Calculated properties

Crystal, Symmetry, Functional, Result
Pt2VGa, P4/mmm, DFT-r2SCAN, mean V spin magnetic moment including the spin polarization it induces 2.01 μB
Cs₂Pb₂Cl₅F, "Amm2, #38", r2SCAN+rVV10, minimum Pb–F interatomic distance 2.36 Å; minimum Pb–Cl interatomic distance 2.79 Å; minimum Cs–F interatomic distance 3.39 Å; minimum Cs–Cl interatomic distance 3.53 Å